Compound	System	Method	Magnitude of the Seebeck coefficient at an electron concentration of 10¹⁸ cm⁻³ in that model [μV K⁻¹]	Conduction-band density-of-states mass from the HSE06 band structure [mₑ]
beta-B$_2$O$_3$	carriers: electrons	PBEsol, with HSE06's band energies	400	0.65